formula, space group, system, functional, remark, result
extra Rh atom in OSG (SiCOH) in which one quarter of the bridges are CH2, -, "for q = -1, averaged over cells with only the lowest-energy site of each counted", r²SCAN, the glass is a bond-switching model, "Bader effective charge of Rh, positive for electron loss -0.21 e; total magnetic moment 0.0 Bohr magnetons"
TiSi, Pnma, "Rh migration by the vacancy mechanism, on Ti's site, paired with a vacancy of Ti, axes b < c < a", r²SCAN, -, Bader atomic charge of rhodium in the transition-state configuration -0.68 e; transition-state rhodium magnetic moment 0 Bohr magnetons; relaxation volume at the saddle point 1.5 Å³; closest Rh-Si contact in the saddle-point configuration 2.48 Å; closest Rh-Ti contact in the saddle-point configuration 3.20 Å
bare Rh(111), -, "surface Rh atom (bonded to 9 Rh, and to C of the adsorbate; 0.1 Å above the adsorbate-free surface's top heavy atom) beside the adsorbed product of the step SiMe3* → SiMe2* + Me* (earlier: SiMe3(NMe2) dissociates at its bond to NMe2), coverage 1.01 per nm²", r2SCAN on r2SCAN+rVV10 geometries, the product may have lower forms, "ground-state q_Bader(Rh) 0.06 e; Q_Bader of Rh (final state, incl. core-hole charge) -0.08 e"
hexagonal TaSi2, "P6222, hexagonal", rhodium on the tantalum site (Rh_Ta), r²SCAN, -, QTAIM atomic charge q(Rh) -0.66 e; atomic magnetic moment of rhodium 0 Bohr magnetons; Ω_rel -3.7 Å³; minimum Rh-Si distance 2.57 Å; minimum Rh-Ta distance 3.24 Å
tetragonal W2N, "I41/amd, tetragonal", interstitial rhodium (Rh_i) diffusion, r²SCAN, -, "Bader charge on Rh in the most stable configuration -0.97 e; m_Rh, lowest-energy state 0 Bohr magnetons; defect-induced volume change upon relaxation, lowest-energy state 22.2 Å³; nearest rhodium-tungsten separation in the lowest-energy state 2.31 Å; nearest rhodium-nitrogen separation in the lowest-energy state 2.72 Å"
hexagonal MoP, "P-6m2, hexagonal", rhodium on the molybdenum site (Rh_Mo), r²SCAN, -, QTAIM atomic charge q(Rh) -0.06 e; atomic magnetic moment of rhodium 0.22 Bohr magnetons; Ω_rel 0.1 Å³; minimum Rh-P distance 2.47 Å; minimum Rh-Mo distance 3.15 Å
an extra Rh atom in amorphous Zn2SiO4, -, "charge +1, mean over cells' lowest sites", r²SCAN, a learned potential made the glass, "Bader effective charge of Rh, positive for electron loss 0.58 e; total magnetic moment 0.0 Bohr magnetons"